Calculated properties

Mg- and W-codoped o-ZrO2 (Pca2₁), Mg at 3.12% and W at 3.12% of the cation sublattice, zero pressure, single Zr30MgWO64 SQS realization, uniform (no nucleation or domain walls) switching via Pbcm with through-plane O displacement past the cations | r2SCAN+rVV10 | mean travel of the anions relative to the cations: 0.708 Å | effective charge of an anion over its travel: -2.02 e
Pca2₁ HfO2 with 6.25% Nd on cation sites, compensated by vacancies on 1.56% of O sites, (111) film, +2% biaxial strain, Hf30Nd2O63 SQS cell, homogeneous polarization switching via the tetragonal phase | r2SCAN+rVV10 (remark: the tetragonal structure is no minimum here, so the path may pass by others) | mean travel of the anions relative to the cations: 0.492 Å | effective charge of an anion over its travel: -1.93 e
polar orthorhombic (Pca21) HfO2 with Y on 12.5% of the cation sites and compensating vacancies on 3.12% of the O sites, (111) film at 0% biaxial strain, one quasi-random Hf28Y4O62 cell, uniform polarization reversal with the polar and spacer layers swapping roles | r2SCAN+rVV10 | mean travel of the anions relative to the cations: 0.479 Å | effective charge of an anion over its travel: -1.96 e
germanium-doped Hf0.75Zr0.25O2 in the polar Pca2_1 phase, Ge on 3.12% of cation sites, zero pressure, single Hf23Zr8GeO64 SQS realization, uniform (no nucleation or domain walls) switching via Pbcm with through-plane O displacement past the cations | r2SCAN+rVV10 | mean travel of the anions relative to the cations: 0.731 Å | effective charge of an anion over its travel: -2.05 e
wurtzite AlN with Ca on 16.7% of the cation sites and Zr on 16.7% of the cation sites, (0001) film at -2% biaxial strain, one quasi-random Al32Ca8Zr8N48 cell, uniform polarization reversal through the layered hexagonal structure | r2SCAN+rVV10 | mean travel of the anions relative to the cations: 1.236 Å | effective charge of an anion over its travel: -2.96 e
Pca2₁ Hf0.25Zr0.75O2 with 12.5% Y on cation sites, compensated by vacancies on 3.12% of O sites, zero stress, single Zr21Hf7Y4O62 SQS cell, homogeneous polarization switching with polar and spacer layers interchanged | r2SCAN+rVV10 (remark: a more distorted form of the stress-free polar phase is lower) | mean travel of the anions relative to the cations: 0.458 Å | effective charge of an anion over its travel: -1.98 e
Mg- and Nb-codoped o-HfO2 (Pca2₁), Mg at 3.12% and Nb at 6.25% of the cation sublattice, zero pressure, single Hf29Nb2MgO64 SQS realization, uniform (no nucleation or domain walls) switching via Pbcm with through-plane O displacement past the cations | r2SCAN+rVV10 | mean travel of the anions relative to the cations: 0.693 Å | effective charge of an anion over its travel: -2.03 e
Pca2₁ HfO2 with 6.25% Lu on cation sites, compensated by vacancies on 1.56% of O sites, (111) film with εxx = εyy = 0% in the film plane, one Hf30Lu2O63 SQS supercell, homogeneous reversal, former spacer layers carrying the polarization afterwards and former polar layers acting as spacers | r2SCAN+rVV10 | mean travel of the anions relative to the cations: 0.546 Å | effective charge of an anion over its travel: -1.95 e